Calculated properties

- trigonal Ca₂MnS₃ in P-3m1, same cell size and shape as Ca₂MgS₃: r²SCAN net moment 0.83 μB per atom
- rhombohedral FrCrS₂ in R-3m: HSE06 bulk modulus 56 GPa
- ZrGe in Pnma: SOGGA density of states within about 0.2 eV of the Fermi level 0.233 states/eV per atom
- rhombohedral Na₂MgHgF₆ in R3, R3 chemical order, 100% hetero-pairs: HSE06 calculated band gap 4.99 eV
- BaOsN3 in Pmc21: r²SCAN volume 18.8 Å³ per atom
- cubic LuCu₆N₈ in Fm-3m: r²SCAN net moment 0.20 μB per atom
- orthorhombic Mo₂NbSnS₈ in Amm2: r²SCAN+D3(BJ) (remark: doubtful: it includes the strain energy of another functional's geometry) energy of formation -0.72 eV per atom
- rhombohedral Pb₃NiO₄ in R-3c: PBEsol+DMFT largest lasting moment of a d shell in the paramagnet 1.848 μB, largest instantaneous moment of a d shell 1.901 μB